Calculated properties

c-Si, interstitial Y atom, charge +2, spin 1/2, about C3v symmetry, nucleus: Si with 4 Si at 2.35 to 2.36 Å, 6.11 Å from the atom with the most spin, mean of 6 alike; PBEsol on HSE06 geometries; net spin on the atom (in its Voronoi cell): 0.007 electrons